* Ru2TaTi, slab cut parallel to the (110) plane, ca. 9 Å thick, outermost ruthenium exchanged for nickel: r2SCAN average DOS within approximately ±0.2 eV of the Fermi level 0.995 states/eV per atom
* CdMgS4Zn2 (P3m1, no. 156): PBE c13 39.43 GPa, c33 111.4 GPa, c44 20.07 GPa
* cubic InSc3(111) surface, film thickness 10.3 Å: PBE average DOS within approximately ±0.2 eV of the Fermi level 1.786 states/eV per atom
* arsenic triselenide, neutral Se vacancy (V(Se)) (site 1 of 3) in a sheet, 30-atom simulation cell: PBE height difference Δz between the highest and lowest atoms 6.069 Å, average outward displacement of the defect's nearest neighbors -0.208 Å, maximum displacement of a host atom from its unrelaxed position 0.641 Å
* rock salt niobium carbide(001) surface, film thickness 9.0 Å: RPBE work function φ 3.44 eV [measured: NbC (Fm-3m): work function = 3.8 eV]
* As2BeGe(11-20) surface (R3m, no. 160), film thickness 5.7 Å: WC work function φ 5.28 eV
* lithium indium telluride(11-20) surface (P3m1, no. 156), film thickness 4.5 Å: PBE+D3(BJ) conduction band minimum below the vacuum level 3.64 eV
* rock salt scandium nitride(001) surface, film thickness 18.1 Å: PBE+D2 (remark: doubtful: it includes the strain energy of another functional's geometry) surface energy 1.58 J/m^2
* corundum vanadium sesquioxide (R-3c, no. 167): HSE06 magnetic moment 0.80 Bohr magnetons per atom
* B1 lead sulfide(110) surface, film thickness 8.5 Å: r2SCAN conduction band minimum below the vacuum level 3.16 eV [measured: PbS (Fm-3m): electron affinity = 4.6 eV (300 K)]
* CuO6Sn5 (P4mm, no. 99), substitutional N impurity at the O site (N(O)) (site 1 of 3), 16.7% N-doped: TPSS average DOS within approximately ±0.4 eV of the Fermi level 0.188 states/eV per atom
* BeS3Zn2(11-20) surface (P3m1, no. 156), film thickness 7.3 Å: PBEsol conduction band minimum below the vacuum level 3.22 eV
* ordered Ga0.5In0.5Sb (P3m1, no. 156): PBE (remark: doubtful) c44 18.86 GPa, VRH Poisson's ratio 0.275, Vickers hardness (empirical model) 3.243 GPa
* boron nitride (Fmm2, no. 42): r2SCAN (remark: doubtful: it includes the strain energy of another functional's geometry) formation energy from the elements -1.42 eV atom⁻¹ [measured: BN (phase not stated): formation enthalpy = -60.7 kcal/mol (powder, 298 K, combustion calorimetry)]
* 2H-WS2 (P63/mmc), neutral W vacancy, 24-atom cell: rev-vdW-DF2 average outward displacement of the defect's nearest neighbors 0.007 Å, maximum displacement of a host atom from its unrelaxed position 0.081 Å
* InN3ScY (Pmmm, no. 47): LDA (remark: doubtful) directional harmonic mean hole mass ⟨1/mh*⟩⁻¹ 0.447 m0
* nevskite (bismuth monoselenide) (P-3m1, no. 164), neutral Se vacancy (V(Se)) (site 3 of 3), in the bismuth-rich limit, using a cell of 36 atoms: optB88-vdW (remark: doubtful: it includes the strain energy of another functional's geometry) formation enthalpy 0.89 eV
* MoNbSe8W2 (Pmm2, no. 25), neutral Se vacancy (V(Se)) (next to 2 Nb and 1 W), 24-site supercell, all Δμ = 0 relative to the elemental phases: PBE+D3(BJ) formation enthalpy 2.71 eV
* Cd2ClP(11-20) surface (R3m, no. 160), film thickness 10.8 Å: HSE06+D3(BJ) E_vac − E_VBM 5.34 eV
* GeMg4O8Si (P3m1, no. 156), neutral Si-on-Mg antisite (Si(Mg)) (site 1 of 2), 28-site supercell, all Δμ = 0 relative to the elemental phases: PBE formation enthalpy 5.09 eV
* MoSe8TaW2 (Pmm2, no. 25), neutral Se vacancy (V(Se)) (site 3 of 4), 24-atom simulation cell: rev-vdW-DF2 average DOS within approximately ±0.4 eV of the Fermi level 0.188 states/eV per atom
* indium phosphide(110) surface, film thickness 10.5 Å: LDA (remark: doubtful: it includes the strain energy of another functional's geometry) surface energy 0.77 J/m^2 [measured: surface energy = 0.86 J/m² (single crystal, (110) face, indentation bend fracture)]
* Cd4S2SeTe (I-42m, no. 121): LDA electron effective mass m* 0.07 m0
* CoNi(11-20) surface (P-6m2, no. 187), film thickness 7.3 Å: PBEsol work function φ 4.53 eV